Computed values

HSE06 on r2SCAN geometries predicts that an O atom (bonded to 1 In and 2 Ga; 3.91 Å from the defect) at interstitial H (charge +1; as a hydroxyl; nearest metals Ga at 2.5 Å, In at 2.8 Å, In at 2.9 Å, In at 3.0 Å and In at 3.0 Å) in underdense amorphous InGaZnO4 of density 4.75 g/cm³ (remark: such values missed their lab check; a learned potential made the glass; includes a lasting rearrangement of the glass) has a ¹⁷O quadrupole coupling constant (C_Q) of 5.43 MHz.